Calculations on an O atom (bonded to 4 Zn; 3.79 Å from the defect) at interstitial H (charge -1; as a hydroxyl; nearest metals In at 2.3 Å, In at 2.7 Å, Zn at 2.8 Å, In at 2.8 Å and Zn at 3.0 Å) in a-In-Zn-O (cation ratio In:Zn = 1:1) with DFT-r2SCAN (remark: such values missed their lab check; a learned potential made the glass; it may ionize in a larger cell; metals trap two of the electrons, and in HSE06 such forms are almost never as stable as charge +1; includes a lasting rearrangement of the glass) yield a quadrupole coupling C_Q of ¹⁷O of 1.88 MHz and a field-gradient asymmetry η of 0.60.
With r2SCAN ΔSCF, we obtain for the H(i)–C(Si) complex in alpha-quartz silicon dioxide (charge +1, atom: C with 3 O at 1.28 to 1.29 Å, part of the defect) (remark: such values missed their lab check) an initial-state part of the C 1s shift (relative to C on Si's site at charge 0) of 1.23 eV.
Calculations on gaseous MnOCl (name: chlorooxomanganese) with PBE0-D3(BJ)//ωB97X-D3(BJ) (remark: not checked against measurements; a ground state's spin is unsure) yield an adiabatic ionization energy (the cation is rearranged) of 9.96 eV.
With DFT-r2SCAN, we obtain for the C(Al) defect in alpha-aluminium oxide (charge +1, C3 symmetry, local vibrational mode: the highest of 2, 2-fold degenerate) (remark: its lab check passed, but had no case like this) a harmonic wavenumber of 1398 cm-1, a harmonic wavenumber (from the fewer displacements used to compare functionals) of 1400 cm-1 and a harmonic wavenumber (¹³C in place of ¹²C at the defect's C) of 1357 cm-1.
With r2SCAN+rVV10 on rescaled rev-vdW-DF2 geometries, we obtain for a single substitutional Zn impurity in the surface plane of Cu(111) (remark: the same calculation in rev-vdW-DF2 missed its lab check on pure metals) a substitution energy (Zn taken from solid Zn, Cu returned to solid Cu) of -0.50 eV and a segregation energy (from the like site 4.1 Å deep, negative if this site is favored) of -0.26 eV.
Calculations on the initial uptake of (1-ethyl-1,4-cyclohexadiene)(ethylbenzene)ruthenium after the inhibitor acetylacetone (enol) (100 Pa; a layer with a one-molecule gap in each cell wherever it stays) on clean TiN(100) vs. amorphous Si3N4 (4.3 NH2/nm², 4.3 NH/nm²) (p_precursor = 10 Pa) with transition-state theory on rev-vdW-DF2//r2SCAN+rVV10 (no better than guessing on published processes) (remark: this method missed its lab check on sticking probabilities; first steps on ideal surfaces, not a film's selectivity; one patch of a glass that a learned potential made; the limits are for a further step that takes 1 s or no time; the slab has a lower form; this approach missed its lab check on selectivity; uptake on Si3N4 is rough; uptake on TiN(100) is rough) yield a lower limit of log10 of the uptake rate on TiN(100) over that on Si3N4 (150 °C) of -12.0, a lower limit of log10 of the uptake rate on TiN(100) over that on Si3N4 (250 °C) of -9.5, a lower limit of log10 of the uptake rate on TiN(100) over that on Si3N4 (350 °C) of -7.7, a upper limit of log10 of the uptake rate on TiN(100) over that on Si3N4 (150 °C) of -5.9, a upper limit of log10 of the uptake rate on TiN(100) over that on Si3N4 (250 °C) of -5.2 and a upper limit of log10 of the uptake rate on TiN(100) over that on Si3N4 (350 °C) of -4.7.
Calculations on N_O in low-density a-InGaZnO4 (5.53 g/cm³) (O site originally coordinated by Zn (1.98 Å) and three In (2.15, 2.40 and 2.40 Å)) with DFT-r2SCAN (remark: a learned potential made the glass; not checked against measurements, and a related check on crystals missed; a single hole may be bound too weakly; one site in one model) yield an effective correlation energy U of -0.26 eV.
Calculations on the reaction HfI4 → HfI3* + I* at a full inhibitor layer of acetylacetone (enol) (bound by Hacac → C5H7O2* + ½ H2; 2.7 per nm²), less one molecule per cell, on pristine W(110) (surface cell area 1.48 nm²) with r2SCAN+rVV10 yield a reacting Hf-I distance at the transition state of 4.15 Å, a reacting Hf-W distance at the transition state of 3.00 Å and a reacting I-W distance at the transition state of 3.10 Å.
Calculations on a surface N atom (bonded to Si, and to W of the adsorbate; accepting an H bond from N; level with the adsorbate-free surface's top heavy atom) beside the adsorbed product of the step N-H* + WCl5 → N-WCl4* + HCl on β-Si3N4(0001) (6.0 NH2/nm², 6.0 NH/nm²) (coverage 0.67 × 10¹⁴ cm⁻²) with HSE06 ΔSCF on r2SCAN+rVV10 geometries (remark: its lab check passed, but had no case like this; the product may have lower forms) yield a core-level N 1s binding energy (from the vacuum level of the adsorbate-free surface, calibrated to one measured line) of 401.00 eV and a core-level N 1s binding-energy shift (relative to the substrate's own line) of 0.57 eV.
Calculations on Al(CH3)3Cl(a) + MoO2Cl(a) → Al(CH3)2Cl(a) + MoO2(CH3)Cl(a) on a Mo(110) surface with harmonic transition-state theory on optB88-vdW//rev-vdW-DF2 (remark: the same calculation in rev-vdW-DF2 missed its lab check on barriers; only an estimate, as no saddle converged; further bonds break past the saddle) yield a log10 of the backward rate constant in s⁻¹ (300 °C, per site at unit coverages) of 2.4.
Calculations on one NH3 molecule in amorphous SiOCN with 11% H (modelled as Si40O40N18C10H14) (at one cell's lowest site, centred 2.33 Å from the nearest atom of the undisturbed glass, closest contact N to Si 2.01 Å) with rev-vdW-DF2 on r2SCAN+rVV10 geometries (remark: not checked against measurements; the glass is a bond-switching model) yield a solution energy (from the free gas, negative if bound) of -0.79 eV.
With PBEsol on HSE06 geometries, we obtain for the N(i)–Al(Ga) complex in GaN (gallium(III) nitride) (charge 0, spin 1/2, about C1 symmetry, nucleus: N with 1 N at 1.36 Å, 2 Ga at 1.89 to 1.95 Å and 1 Al at 2.15 Å, part of the defect, 1.36 Å from the atom with the most spin) an isotropic ¹⁴N hyperfine coupling a of 4.75 MHz, an axial ¹⁴N hyperfine coupling b (A∥ = a + 2b) of 14.1 MHz, a quadrupole coupling eQVzz/h of ¹⁴N of -4.09 MHz and a net spin on the atom (in its Voronoi cell) of 0.260 electrons.
Calculations on the F⁻-assisted Si–O hydrolysis step in the aqueous etching of SiO2 (modeled by the Si(OSiH3)(OH)2-OSiH3 cluster) (associative pathway, 3 additional explicit waters, etchant concentration 1 mol/L) with ωB97M-V/C-PCM//B3LYP-D4 (remark: this method missed its lab check) yield a Gibbs energy of the reactant complex relative to the separated reactants (25 °C) of 6.9 kJ/mol, a Gibbs energy of the first transition state relative to the separated reactants (Si-O forms, 25 °C) of 55.6 kJ/mol, a Gibbs energy of the first intermediate relative to the separated reactants (adduct, 25 °C) of 52.7 kJ/mol, a Gibbs energy of the second transition state relative to the separated reactants (H transfer, 25 °C) of 58.8 kJ/mol, a Gibbs energy of the second intermediate relative to the separated reactants (adduct, 25 °C) of 49.0 kJ/mol and a Gibbs energy of the third transition state relative to the separated reactants (H transfer, 25 °C) of 68.5 kJ/mol.
Calculations on a surface Ir atom (bonded to 9 Ir, and to N of the adsorbate; 0.1 Å above the adsorbate-free surface's top heavy atom) beside intact adsorbed NMe3 on bare Ir(111) (coverage 0.98 per nm²) with PBEsol ΔSCF on r2SCAN+rVV10 geometries (remark: its lab check passed, but had no case like this) yield a core-level Ir 4f7/2 binding energy (from the Fermi level, calibrated to one measured line) of 60.63 eV and a core-level Ir 4f7/2 binding-energy shift (relative to the substrate's own line) of -0.18 eV.
Calculations on cleavage of chlorine from surface-bound RuCl(CO)2, with Ru(CO)2 and Cl both staying adsorbed, on RuAl(100) terminated by aluminum with optB88-vdW//rev-vdW-DF2 (remark: this method puts whole depositions too far uphill) yield a reaction energy (each species adsorbed separately) of -0.38 eV.
Calculations on the ligand transfer O* + MoF6 → O-MoF5* + F*, which hands F to a top Ga atom (originally bonded to 3 O) on clean (010)-oriented β-Ga2O3 slab (1.37 nm² supercell) with r2SCAN+rVV10 (remark: a surface atom is also pulled from its site; the surface is metastable, as it has a lower form) yield a zero-point correction to the activation barrier (from the adsorbed state) of -0.02 eV and a zero-point correction to the adsorption energy before reaction of 0.07 eV.
With B2GP-PLYP-D3(BJ)//ωB97X-D3(BJ), we obtain for O atom loss from gaseous SiOClBr to form SiClBr (remark: not checked against measurements) a bond dissociation energy at 0 K of 5.47 eV.
With ωB97M(2)//PBE0-D3(BJ), we obtain for the gas-phase reaction Zn(C2H5)(hfac) → Zn(C2H5) + hfac (hfac: hexafluoroacetylacetonate) (remark: not checked against measurements) a reaction enthalpy at 298 K of 437.0 kJ/mol.
With HISS, we obtain for the H(i)–V(Ge) complex in Ge (germanium) (total magnetic moment 0 μB for q = -1 and 1 μB for q = -2) (remark: the spin is unsure) a mass-weighted displacement ΔQ between the charge states (-1/-2) of 2.82 amu^½ Å and a largest displacement of an atom between the charge states (-1/-2) of 0.13 Å.
Calculations on the gas-phase reaction Pt(CH3)3Cp → Pt(CH3)Cp + C2H6 with PBE0-D3(BJ) (remark: the same calculation in ωB97M-V missed its lab check on main-group barriers) yield an activation enthalpy at 298 K (one step) of 187.5 kJ/mol and an activation entropy at 298 K and 1 bar (one step) of -17 J/(mol K).
With DFT-r2SCAN, we obtain for the F(i) defect in monoclinic hafnium dioxide (spin magnetic moments of 1 and 0 μB in charge states 0 and -1, respectively, metastable in charge state 0) (remark: such barriers missed their lab check, and real ones can be far lower) a classical capture barrier from the configuration-coordinate curves (electron capture at charge 0) of 0.91 eV.
Calculations on TiBr2 on Al-terminated Al3Ti(110) with rev-vdW-DF2 yield a net Bader charge on the adsorbate of -0.37 e, a work function change on adsorption (one adsorbate per 1.4 nm²) of 0.14 eV and a highest harmonic wavenumber of the adsorbate of 300 cm-1.
Calculations on Mg-doped polar orthorhombic HfO2 (Pca2₁) with Mg on 6.25% of cation sites and charge-compensating vacancies on 3.12% of O sites ((001) film, biaxial strain ε = +2%, one quasi-random cation arrangement in a Hf30Mg2O62 cell) with DFT (LDA) (remark: not checked against measurements) yield a mean static permittivity (at fixed strain) of 22.5, a static permittivity normal to the film (at fixed strain) of 23.0, a mean optical permittivity of 4.99, a static permittivity along the long axis a (at fixed strain) of 19.9, a static permittivity along b (at fixed strain) of 24.7 and a static permittivity along the polar axis c (at fixed strain) of 23.0.
Calculations on an isolated [100] nanowire with a diameter of 1.07 nm, made of Au (gold) (space group Fm-3m) (21-atom repeat unit) with PBEsol on rescaled r2SCAN geometries (remark: this method missed its lab check on elements' work functions) yield a work function of 5.08 eV.
Calculations on an F atom (bonded to W, and to Si of the surface; F-W 2.13 Å, F-surface Si 1.83 Å) of intact adsorbed WF6 on NiSi(010) (clean surface, Pnma indexing, b = shortest axis) (coverage 0.89 × 10¹⁴ cm⁻²) with r2SCAN+rVV10 (remark: the thin slab distorts; the surface is metastable, as it has a lower form; partly dissociated, with a bond stretched by over 18%; at best metastable, as a reacted form is lower) yield a height above the adsorbate-free surface's top heavy atom of 1.6 Å.
With ωB97X-D3(BJ), we obtain for a gas-phase ligand-exchange intermediate (reactants NbI5 + AlH(CH3)2, products NbHI4 + Al(CH3)2I) (singlet, both breaking and forming bonds present) an entropy at 298 K and 1 bar relative to the separated reactants of -186.0 J/(mol K), a Nb-Al distance (additional bond between the two reactants) of 3.18 Å, a Nb-Al Mayer bond order (additional bond between the two reactants) of 0.21 and a total Hirshfeld charge on the first reactant's atoms of 0.11 e.
With RPBE + Boltzmann transport with electron-phonon scattering, we obtain for Li2RhGa (space group F-43m) (remark: the same calculation in r2SCAN missed its lab check on Hall coefficients for a constant mean free path) an ordinary weak-field Hall coefficient at 295 K (negative if electron-like) of 0.515 ×10⁻¹⁰ m³/C and a phonon-limited Hall mobility at 295 K of 5.9 cm²/(V s).
With B2GP-PLYP-D3(BJ)//ωB97X-D3(BJ), we obtain for the gas-phase dissociative electron attachment e⁻ + InMe2(OPh) → InMe(OPh) + CH3⁻ (remark: not checked against measurements) a thermochemical threshold energy at 0 K of 2.65 eV.
With ωB97M-V//ωB97X-D3(BJ), we obtain for gaseous GaHF2 (name: difluorohydridogallium) a Ga 4p share of the extra electron's orbital in the relaxed anion of 42 %, a Ga 4s share of the extra electron's orbital in the relaxed anion of 28 %, a H 1s share of the extra electron's orbital in the relaxed anion of 11 %, a F 2p share of the extra electron's orbital in the relaxed anion of 11 %, a share of the extra electron's orbital in the relaxed anion that lies outside the free atoms' occupied shells of 8 % and a root-mean-square radius of the extra electron's orbital in the relaxed anion of 1.9 Å.
With optB88-vdW//r2SCAN+rVV10, we obtain for MoOCl4 adsorbed on a full inhibitor layer of aniline (bound by aniline → C6H6N* + ½ H2; 4.5 per nm²) on bare TiN(100) slab (surface cell area 1.78 nm²) (remark: not checked against measurements; its electronic state is in doubt; the adsorbed precursor is ionized, so this holds only at about one per cell) a molecular adsorption energy (negative if bound) of -1.37 eV.
Calculations on interstitial O in amorphous In-Ga-Zn-O with an In:Ga:Zn atomic ratio of 4:1:1 (at a site where it rests at charge 0 as a peroxide ion, with O bonded to In at 2.12 Å, In at 2.29 Å, and O bonded to Ga at 2.07 Å, In at 2.17 Å, In at 2.49 Å, Fermi level at the conduction band minimum, against ½O2) with DFT-r2SCAN (remark: a learned potential made the glass; not checked against measurements, and a related check on crystals missed; one site in one model) yield a formation energy (charge 0) of 0.57 eV.
With r2SCAN on HSE06 geometries, we obtain for C on Si's site next to a vacancy of Si in 4H-SiC (space group P63mc) (4H polytype, charge -2, spin 1, on the hexagonal site of Si and the quasi-cubic site of Si, about C1 symmetry, nucleus: C with 3 Si at 1.80 to 1.81 Å, 3.39 Å from the atom with the most spin) a net spin on the atom (in its Voronoi cell) of 0.320 electrons.